[RPBE//rev-vdW-DF2] atomic N adsorbed on Rh(111) precovered with 13.9 F per nm², 1.01 nm² cell (remark: the same calculation in rev-vdW-DF2 missed its lab check on clean surfaces): formation energy referenced to gas-phase NH3 and H2 = 2.85 eV, change in adsorbate binding energy from the clean surface (positive = weakened, negative = strengthened) = 2.08 eV
[PBEsol + Boltzmann transport with a constant relaxation time] CaSn (space group Cmcm), r2SCAN structure, axes c < a < b (remark: the same calculation in r2SCAN missed its lab check on Hall coefficients for a constant mean free path; a component's sign depends on the scattering that is assumed): ordinary low-field Hall coefficient R_H for B ∥ a at 295 K (negative for electrons) = -8.01 ×10⁻¹⁰ m³/C, normal Hall coefficient at 295 K (low field along b, negative for n-type conduction) = 4.84 ×10⁻¹⁰ m³/C, low-field ordinary R_H (295 K, H ∥ c) = 1.21 ×10⁻¹⁰ m³/C, orientationally averaged weak-field ordinary Hall coefficient at 295 K = -0.652 ×10⁻¹⁰ m³/C
[RPBE] Σ37 (610)[001] symmetric tilt grain boundary in fcc Ag (remark: the same calculation in r2SCAN missed its lab check): grain boundary energy = 0.418 J m-2
[rev-vdW-DF2//r2SCAN+rVV10] CO adsorbed on Ge(100)-(2×1), with one H on each dimer atom, coverage 0.78 per nm², intact (remark: not checked against measurements): adsorption energy (negative if bound) = -0.14 eV
[r2SCAN + dilute-defect thermodynamics] SiZr2 (space group I4/mcm, #140), Zr-rich by 0.2 at.% (remark: this method missed its lab check on diffusion in compounds; a lower path may exist): Q_eff for basal-plane diffusion via Si vacancies at 300 °C, E_f + E_m = 5.96 eV, Q_eff ⊥ c (300 °C, Si antisite-vacancy pair, formation + migration) = 12.16 eV, Q_eff ⊥ c (300 °C, Zr antisite-vacancy pair, formation + migration) = 5.23 eV, total effective activation energy for diffusion perpendicular to the c axis by vacancy pairs (divacancies) at 300 °C, formation plus migration = 6.29 eV, Q_eff (E_f + E_m) for diffusion via Si interstitials, ⊥ c, 300 °C = 7.49 eV, Q_eff (E_f + E_m) for diffusion via Zr interstitials, ⊥ c, 300 °C = 5.56 eV
[LAK on r2SCAN geometries] amorphous InGaZnO4 (cooled at 270 K/ps), O atom (bonded to 3 In and 1 Ga; 3.49 Å from the defect) at an O vacancy holding one H (charge -1; as H on metal; the missing O was bonded to 1 In, 1 Ga and 1 Zn; nearest metals Zn at 1.6 Å, In at 2.0 Å, Ga at 2.5 Å, Zn at 3.1 Å and Zn at 3.5 Å) (remark: such values missed their lab check; a learned potential made the glass; it may ionize in a larger cell; metals trap two of the electrons, and in HSE06 such forms are almost never as stable as charge +1; includes a lasting rearrangement of the glass): ¹⁷O C_Q = 3.12 MHz
[HSE06 (partly with r2SCAN force constants) + T-matrix and Boltzmann transport] zinc-blende AsGa (space group F-43m, #216), Ta dopant on a Ga site (TaGa), neutral charge state, spin magnetic moment 2 μ_B (remark: the same calculation in r2SCAN missed its lab check; leaves out scattering by the defect's spin or reorientation; from a small supercell, whose images affect the defect strongly): defect density required to reduce the lattice thermal conductivity by 10% at 300 K = 8.4e+18 cm⁻³, defect density required to reduce the lattice thermal conductivity by 50% at 300 K = 1.6e+20 cm⁻³
[binary-encounter-Bethe (BEB) theory on Hartree-Fock orbitals with an ωB97M-V threshold] gaseous ZrCl3(StBu), name: (tert-butanethiolato)trichlorozirconium (remark: not checked against measurements; Hartree-Fock's electronic state may differ from DFT's): total electron impact ionisation cross-section at 70 eV = 25.9 Å², total electron impact ionisation cross-section at 100 eV = 25.1 Å², total electron impact ionisation cross-section at 200 eV = 19.7 Å², total electron impact ionisation cross-section at 500 eV = 11.4 Å², total electron impact ionisation cross-section at 1000 eV = 6.87 Å²
[LAK on r2SCAN geometries] amorphous In-Ga-Zn oxide (In:Ga:Zn = 1:1:4), O atom (bonded to 1 Ga and 3 Zn; 2.92 Å from the defect) at an O vacancy holding one H (charge -1; as H on metal; the missing O was bonded to 1 Ga and 2 Zn; nearest metals Zn at 1.6 Å, Zn at 1.7 Å, Zn at 2.1 Å, Zn at 2.2 Å and Zn at 3.3 Å) (remark: such values missed their lab check; a learned potential made the glass; it may ionize in a larger cell; metals trap two of the electrons, and in HSE06 such forms are almost never as stable as charge +1; includes a lasting rearrangement of the glass): ¹⁷O C_Q = -2.45 MHz
[rev-vdW-DF2] transition state for diffusion of O into the Al-terminated θ-CuAl2(001) surface, oxygen coverage 1.4 nm⁻², connecting the most favorable sites at most 2.15 Å and 2.15–5 Å beneath the surface: height h of O above the top atoms of the bare surface = -2.43 Å, shortest O–Al distance = 1.77 Å, q_Bader(O) = -1.73 e
[LDA] tetragonal (P42/nmc) ZrO2 with Si on 6.25% of the cation sites, clamped to the polar phase's (001) plane at -1% biaxial strain, in its own lowest orientation, one quasi-random Zr30Si2O64 cell (remark: not checked against measurements; the tetragonal cell is distorted, and is tetragonal only on average): calculated energy gap (counting any defect levels) = 4.1 eV
[PBEsol + Boltzmann transport with a constant relaxation time] Ga3Hf3Nb2 (space group P63/mcm, #193), r2SCAN-relaxed structure (remark: the same calculation in r2SCAN missed its lab check on Hall coefficients for a constant mean free path; a component's sign depends on the scattering that is assumed): ordinary low-field Hall coefficient R_H for B ∥ a at 295 K (negative for electrons) = -4.63 ×10⁻¹⁰ m³/C, low-field ordinary R_H (295 K, H ∥ c) = 4.88 ×10⁻¹⁰ m³/C, orientationally averaged weak-field ordinary Hall coefficient at 295 K = -1.46 ×10⁻¹⁰ m³/C
[HSE06 on r2SCAN+rVV10 geometries] nonpolar layered hexagonal Al0.75Sc0.25N with its layers held flat and zinc substituting for 4.17% of the cations and oxygen for 4.17% of the anions, zero stress, one Al34Sc12Zn2N46O2 special quasirandom structure (SQS) (remark: this method missed its lab check): calculated energy gap (counting any defect levels) = 3.1 eV
[r2SCAN+rVV10] pristine β-Ga2O3(010), reaction Ga(HCOO)* + HCOOH(g) → Ga(HCOO)2* + H* (on O) at a top Ga atom (originally bonded to 3 O), surface unit cell of 1.37 nm² (remark: not checked against measurements; a state may be metastable; the surface is metastable, as it has a lower form): reaction energy of ligand uptake = -2.87 eV
[harmonic transition-state theory on rev-vdW-DF2] MoO2F2* + Al* -> MoO2F* + AlF* on Mo (110) (remark: this method missed its lab check on barriers): log₁₀(k_1/s⁻¹), forward step, per site with θ = 1 for each adsorbed reactant, T = 200 °C = 11.3, log₁₀(k_1/s⁻¹), forward step, per site with θ = 1 for each adsorbed reactant, T = 300 °C = 11.5, log₁₀(k_1/s⁻¹), forward step, per site with θ = 1 for each adsorbed reactant, T = 400 °C = 11.6, log₁₀(k_−1/s⁻¹), reverse step, per site with θ = 1 for each reacting adsorbate, T = 300 °C = 2.0
[transition-state theory on optB88-vdW//r2SCAN+rVV10] W(110) (clean surface), HfCl4 adsorbed on a full inhibitor layer of p-toluidine (bound by toluidine → C7H8N* + ½ H2; 2.0 per nm²), less one molecule per cell,, 1.48 nm² surface unit cell (remark: not checked against measurements; with estimated vibrations): Arrhenius desorption activation energy of the intact molecule at 250 °C = 3.17 eV, base-10 logarithm of the rate constant for desorption of the intact molecule in s⁻¹ at 150 °C = -19.5, base-10 logarithm of the rate constant for desorption of the intact molecule in s⁻¹ at 250 °C = -12.3, base-10 logarithm of the rate constant for desorption of the intact molecule in s⁻¹ at 350 °C = -7.4
[r2SCAN ΔSCF] a-HfO2 between two TiN(001) contacts (5.2 extra O/nm²), N atom (bonded to 5 Ti at 2.04 to 2.15 Å; 3.5 Å from the defect's centre; in the electrode's outer plane) at Si on Hf's site (3.1 Å into the amorphous HfO2 from the electrode's outer plane) in a stack (remark: atoms' shifts narrowly missed their lab check; one small model of the interface; the stack has a lower, rebuilt form): E_B(N 1s) relative to E_F, calibrated to one measured peak = 396.37 eV, N 1s core-level shift relative to the mean binding energy inside the defect-free electrode = -0.92 eV
[r2SCAN+rVV10] H-passivated Si0.5Ge0.5(100)-2×1 surface with one H atom per dimer atom, band of the Ge-H stretch of GeH bonded to three Si (mixed with the Ge-H stretch of GeH bonded to Ge and two Si; one mode per cell), 1.2 nm² supercell (remark: one random arrangement of the alloy): harmonic normal-mode frequency = 2067 cm^-1, Morse-corrected vibrational frequency = 1985 cm^-1, vibrational wavenumber in the harmonic approximation with hydrogen exchanged for deuterium = 1472 cm^-1
[CCSD(T)-corrected RPA+rSE//r2SCAN+rVV10] AlMe2Cl adsorbed on Si(100)-(2×1), with one OH and one H on each dimer, and every OH on the same side of the row, coverage 0.85 per nm², intact (remark: not checked against measurements; counts from the monomer, though the vapour can be largely dimers): adsorption energy (negative if bound) = -1.58 eV
[rev-vdW-DF2] NiSi2(111)-Si surface carrying an atomic N adlayer, 1.15 nm² surface supercell (remark: the surface itself rearranges; at best metastable in rev-vdW-DF2; lies above a mixture of thinner and denser layers in rev-vdW-DF2; may be far too high, as forms that rebuild the surface were set aside): Φ(θ = 5.2 nm⁻²) = 5.25 eV, average net Bader charge on each adsorbate at 5.2 nm^-2 = -1.95 e
[PBEsol (partly with r2SCAN force constants) + T-matrix and Boltzmann transport] beta-N4Si3, Ta dopant on a Si site (TaSi), q = +1, n_def = 1 × 10²⁰ cm⁻³, no scattering by free carriers (remark: the same calculation in r2SCAN missed its lab check on dopants that give free carriers; the defect's scattering is probably a little low; this method makes the pure crystal's conductivity far too high): lattice thermal conductivity perpendicular to the c axis at 300 K = 38.5 W m-1 K-1, phonon thermal conductivity parallel to the c-axis at T = 300 K = 75.3 W m-1 K-1
[HSE06] an O vacancy in amorphous In-Ga-Zn oxide (In:Ga:Zn = 2:1:1), 171-atom sample no. 1, Fermi level at the conduction band minimum, against ½O2 (remark: a learned potential made the glass; not checked against measurements; corrected for the glass's own relaxation): combined formation (lowest) and long-range migration energy, E_f + E_b, in the +2 charge state = 3.56 eV
[HSE06] low quartz (O2Si), complex formed by a Cu interstitial and a B dopant on a Si site (Cu_i–B_Si), most stable geometry for each charge state (remark: the supercell may bias an open shell's anisotropy; not checked against measurements): rate of change of the formation energy with equibiaxial tensile strain in (001), charge +1, Fermi level at the top of the valence band = 17 meV/%, lowest slope of formation energy vs. tensile strain among defect orientations, uniaxial stress along [100], charge +1, Fermi level at the valence band maximum = -15 meV/%, upper limit over orientations of the formation energy vs. tensile strain slope, uniaxial stress along [100], charge +1, Fermi energy at the valence band edge = 25 meV/%
[PBEsol ΔSCF on r2SCAN+rVV10 geometries] bare Ir(111) slab, surface Ir atom (bonded to 9 Ir, and to 2 C of the adsorbate; 0.2 Å above the adsorbate-free surface's top heavy atom) beside intact adsorbed acetylacetone (enol), adsorbate coverage of 0.98 per nm² (remark: its lab check passed, but had no case like this): E_B(Ir 4f7/2) (E_F = 0, calibrated to one experimental line) = 60.66 eV, binding energy offset of the iridium 4f7/2 photoemission peak from the substrate's own peak = -0.15 eV
[PBE0-D3(BJ)/SMD//B3LYP-D4] aqueous reaction HF + H9FN6Si4 (SMILES F[Si]12N[SiH]3N[SiH](N[SiH](N3)N1)N2) → H10F2N6Si4 (SMILES N[SiH]1N[SiH]2N[SiH](N1)N[Si](F)(F)N2), 1 M undissociated species in pure water, implicit solvent only (remark: checked against only a few measurements; the continuum hydrates HF too weakly): free energy of reaction ΔG_r (T = 25 °C) = -130.0 kJ mol⁻¹
[ωB97M-V/SMD//B3LYP-D4] H3PO4-promoted aqueous-phase hydrolysis of the Si-N linkage in the Si(NH2)3-N(CH3)SiH3 cluster representing SiCN, plus 3 explicit H2O, etchant conc. 1 M, proceeding associatively (remark: this method missed its lab check; no saddle was found, so a constrained structure stands in for it): Gibbs free energy of the first transition state (Si-O bond formation) relative to the separated reactants at 25 °C = 2.0 kJ mol⁻¹, Gibbs energy of the ninth transition state relative to the separated reactants (Si-N breaks, 25 °C) = -20.6 kJ/mol
[r²SCAN] polar orthorhombic (Pca2_1) Hf0.5Zr0.5O2, Al on 3.12% of cation sites, Y on 3.12% of cation sites, compensating O vacancies on 1.56% of O sites, no applied stress, random alloy modelled by one Hf15Zr15AlYO63 SQS, single-domain, axis convention: 1 the longest axis, 3 parallel to P on the fluorite-referenced branch (remark: not checked against measurements): elastic stiffness C11 = 325 GPa, elastic stiffness C22 = 386 GPa, elastic stiffness C33 = 388 GPa, elastic stiffness C23 = 128 GPa, elastic stiffness C13 = 97 GPa, elastic stiffness C12 = 127 GPa
[rev-vdW-DF2//r2SCAN+rVV10] Co(0001) (clean surface), reaction [C5H14NSi]* + Hf(NMe2)4 → NMe2* + [C5H14NSi]Hf(NMe2)3* (Hf(NMe2)4 = tetrakis(dimethylamido)hafnium) at a full inhibitor layer of (dimethylamino)trimethylsilane (bound by SiMe3(NMe2) → SiC5H14N* + ½ H2; 2.0 per nm²), less one molecule per cell,, 1.47 nm² surface unit cell (remark: not checked against measurements; a structure isn't fully relaxed; from a constrained structure, not a true saddle): ΔE_TS (vs. separated reactants) = 1.03 eV, transition-state energy relative to the adsorbed state = 2.05 eV
[HSE06] cubic O3Y2, O vacancy defect (VO), charge -1, spin 1/2, about C1 symmetry, nucleus: O with 4 Y at 2.24 to 2.30 Å, 4.32 Å from the atom with the most spin: ¹⁷O principal hyperfine coupling constant (smallest in magnitude) = -7.69 MHz, intermediate-magnitude principal value of the ¹⁷O hyperfine tensor = -7.95 MHz, ¹⁷O principal hyperfine coupling constant (largest in magnitude) = -13.2 MHz, core-polarisation term of the isotropic ¹⁷O HFCC = 1.12 MHz
[r²SCAN] an O vacancy with added 2 H near the interface of amorphous Al2O3 on amorphous InGa3Zn2O8, 2.6 Å into the amorphous InGa3Zn2O8 from interface 1 (remark: one site in one model; the passivant doesn't stay bonded at the defect; its depth differs with its charge; this method missed its lab check): bond length O-H (q = +4) = 0.998 Å, harmonic O–H stretching wavenumber in charge state +4 = 3089 cm^-1, anharmonic O-H stretch wavenumber, charge state +4 = 2717 cm^-1, harmonic O–deuterium stretch wavenumber, q = +4 = 2249 cm^-1, ν_anh(O-D), charge +4 = 2056 cm^-1
[HSE06] O interstitial in amorphous In-Ga-O (In:Ga = 1:2) (remark: a learned potential made the glass; not checked against measurements, and a related check on crystals missed): standard deviation of the (0/-2) charge transition level over sites = 0.19 eV, site-to-site standard deviation of the charge transition level ε(0/-2) relative to the VBM = 0.21 eV
[HSE06] NbSe3 (space group P21/m, #11), crystal structure from r2SCAN, cell edges b, a, c in order of increasing length (remark: without dispersion, so weakly bound layers or chains may lie too far apart): ρλ product (constant mean free path, from the direction-averaged conductivity) = 71.8 ×10⁻¹⁶ Ω m²